DFT results

Compound; Space group; Case; Theory; Remark; Result; measured
Pb1 Se8 Sn3; No. 65; -; DFT-PBEsol; -; formation energy -0.07 eV/atom; -
W3MoO12; P4; -1.2% biaxial strain in the (100) plane; PET-MAD-S 1.6 (machine-learned potential); -; "energy relative to the unstrained cell 2.125 meV/atom; mean in-plane stress, positive in tension -2.098 GPa"; -
α-magnesium metal; -; +2% biaxial strain in the (0001) plane, other dimensions held; DFT-PBE; without LO-TO splitting; highest zone-center phonon 247 cm-1; unstrained Mg (hcp, P63/mmc): highest zone-centre phonon 7.23 THz (290 K, Γ3+ mode, from force-constant fit to measured phonon data)
ordered WSe0.5Te1.5; No. 44; Imm2 order with 29% unlike pairs; MACE-MPA-0 (machine-learned potential); doubtful: it includes the strain energy of another functional's geometry; formation energy -0.21 eV/atom; -
Hg5 Mg1 S3 Se3; No. 6; -; MACE-MPA-0 (machine-learned potential); without LO-TO splitting; highest zone-center phonon 298 cm-1; -
AlH3 (aluminium hydride); No. 167; -0.8% biaxial strain in the (0001) plane; DFT-r2SCAN; without LO-TO splitting; highest zone-center phonon 2071 cm-1; -
SnSe; -; sheet, +1.2% biaxial strain in its plane; HSE06@PBE; -; electron affinity 3.32 eV; -
3R-MoSSe; No. 160; +1% biaxial strain in the (0001) plane; HSE06@PBE; -; calculated smallest direct gap 2.011 eV; -
ZrN; P63/mmc; on the lattice of NbN; DFT-PBE; -; "resistivity times mean free path, ρλ (in the basal plane) 17.30 10⁻¹⁶ Ω m²; resistivity times mean free path, ρλ (along c) 5.247 10⁻¹⁶ Ω m²"; -
Mg2OsH6; Fm-3m; -1% biaxial strain in the (111) plane; DFT-PBEsol; -; lowest optical phonon at the zone centre (negative if imaginary) 178.2 cm⁻¹; -
brookite titania; -; -3% uniaxial strain along [001]; GFN1-xTB (tight binding); doubtful; electron effective mass 2.81 m_e; unstrained TiO2 (anatase, I41/amd): electron mass 1 m_e (smallest effective mass, slightly oxygen-deficient)
La1 O6 Ru1 Sr2; No. 148; +1.5% biaxial strain in the (11-20) plane; MACE-MPA-0 (machine-learned potential); -; "energy relative to the unstrained cell 3.634 meV/atom; mean in-plane stress, positive in tension 2.508 GPa"; -
B2 In1 Sb3; No. 156; at 1.5 GPa; DFT-PBEsol; -; density of states within about 0.2 eV of the Fermi level 0.354 states/eV per atom; -
Fe1 Ge1 Sc1; No. 189; spins ferromagnetic; DFT-PBE; -; magnetic moment 0.60 μB/atom; -
ordered Cs0.5Rb0.5H; No. 123; -; DFT-r2SCAN; -; electron effective mass 0.41 m_e; -
ordered In0.25Ga0.75Se; No. 156; -; r²SCAN+rVV10; -; calculated band gap 0.95 eV; -
Ge5Si11; Pm; -0.5% biaxial strain in the (001) plane; DFT-PBEsol; -; "hole mass (harmonic mean over directions) 0.169 m_e; energy relative to the unstrained cell 0.659 meV/atom; mean in-plane stress, positive in tension -1.008 GPa"; -
ordered In0.5Ga0.5N; No. 156; +1.5% biaxial strain in the (10-10) plane; GFN1-xTB (tight binding); without LO-TO splitting; highest zone-center phonon 450 cm-1; -
S1 Te1 V1; No. 164; on the lattice of MoSTe; r²SCAN+rVV10; -; "density of states within about 0.2 eV of the Fermi level 0.189 states/eV per atom; spin polarisation near the Fermi level -51.15 %; largest spin moment on one atom 0.936 μB"; -
Cd1 O3 V1; No. 99; on the lattice of PbVO3; SCAN; -; "density of states within about 0.2 eV of the Fermi level 0.146 states/eV per atom; spin polarisation near the Fermi level 77.85 %; largest spin moment on one atom 0.899 μB"; -
Cd2ZnS3; P3m1; -; DFT-PBE; -; "elastic constant C33 105.8 GPa; elastic constant C44 17.44 GPa; Poisson's ratio (Hill average) 0.342; longitudinal speed of sound in a polycrystal 4.354 km/s; transverse speed of sound in a polycrystal 2.136 km/s; elastic Debye temperature 247.3 K"; -
Re1 S1 Se3 W1; No. 156; at 4 GPa; r²SCAN+rVV10; -; "density of states within about 0.2 eV of the Fermi level 0.435 states/eV per atom; spin polarisation near the Fermi level 22.49 %; largest spin moment on one atom 0.522 μB"; -
BiOCl (bismuthyl chloride); No. 129; on the lattice of YOCl; vdW-DF-cx; -; electron effective mass 0.29 m_e; -
Fe3 La4 Sn8; No. 25; -; DFT-PBE; -; largest spin moment on one atom 1.870 μB; -